DFT results

Formula  Symmetry  System  Functional  Result
bismuth gallium oxide (BiGaO3)  Pnma  -  r2SCAN+U+rVV10, without spin-orbit coupling, over all directions  electron effective mass m* 0.83 m_e
neodymium palladium antimonide (NdPdSb)  P63/mmc  -  r2SCAN meta-GGA  modulus of rigidity 35 GPa; Young's modulus E 93 GPa
NiO6SrTe  P312  -  r2SCAN+U  incompressibility 112 GPa
ScMnPt2 intermetallic  I4/mmm  (301) surface  r2SCAN meta-GGA  work function 3.8 eV
zinc indium sulfide (Zn3In2S6)  P3m1  -  r2SCAN+rVV10  formation energy per atom -0.8 eV per atom
La3Ga intermetallic  Pm-3m  -  DFT (PBEsol)  volume per atom 28 Å³ per atom
sodium tin selenide (Na2SnSe3)  Cc  neutral Se vacancy defect (Vac_Se)  r2SCAN+rVV10  ΔM_tot per vacancy 0.00 μB
ClGeI2  C2/m  (021) surface  r2SCAN+rVV10  surface energy per unit area 0.1 J m⁻²